Simulation summary

[r2SCAN meta-GGA] Ti4NbNi3Ge4 (space group Pm, monoclinic), neutral V_Ni center (3-fold site), 24-atom cell, chemical potentials of the pure elements: E_form = 1.79 eV
[HSE06 hybrid DFT] Cu3Au-type TiPt3, Cd_Ti center, substitution level 1/8 (remark: doubtful): substitutional energy = 1.62 eV
[r²SCAN0] CaMg2MnSe4 (space group Fmmm, orthorhombic): theoretical max. energy gap near EF = 3.390 eV, theoretical gap between the highest occupied and lowest unoccupied levels = 3.390 eV, maximum site-projected spin moment = 4.620 Bohr magnetons
[SevenNet-0 (machine-learned potential)] Ti4TaN4 (space group I4/m), W substituting for Ti, 1 in 16: substitutional energy = 3.02 eV